crystal  space group  case  theory  remark  formation energy per atom [eV atom⁻¹]  experiment
PbTi2SnO6  P4mm  -  PBEsol  -  -2.41  -
zinc-blende Si₀.₅Ge₀.₅  F-43m  -  PBE  -  0.04  -
AsFeNi₂O₆  R3  -  LDA  doubtful: it includes the strain energy of another functional's geometry  -1.29  -
NiBr₂  P-3m1  input structure in space group C2/m  r2SCAN  doubtful: it includes the strain energy of another functional's geometry  -0.82  formation enthalpy -212 kJ/mol, or -0.732 eV/atom (CdI2 type)